Calculated properties

Task: estimate the r2SCAN meta-GGA result for TaCrMo4C4 in P2/m.
Answer: enthalpy of formation -0.17 eV/atom

Task: estimate the PET-OMat-S (machine-learned potential) result for Au4In3Sn3 in No. 156.
Answer: enthalpy of formation -0.22 eV/atom

Task: estimate the HSE06 hybrid DFT result for gallium orthoniobate (GaNbO4) in No. 13.
Answer: enthalpy of formation -2.41 eV/atom

Task: estimate the r2SCAN meta-GGA result for La5In3 in No. 140.
Answer: enthalpy of formation -0.55 eV/atom

Q: What does DFT-LDA give for Ti2Ir in No. 139 (remark: doubtful: it includes the strain energy of another functional's geometry)?
A: The enthalpy of formation is -0.74 eV/atom.

Q: What does GGA-PBEsol give for Y2C3N6 in No. 12?
A: The enthalpy of formation is -0.84 eV/atom.

Task: estimate the HSE06 hybrid DFT result for Ba3LaO4 in No. 31 (remark: doubtful: it includes the strain energy of another functional's geometry).
Answer: enthalpy of formation -2.66 eV/atom

Task: estimate the r2SCAN+SOC result for Rh3Cu4 in No. 139.
Answer: enthalpy of formation 0.05 eV/atom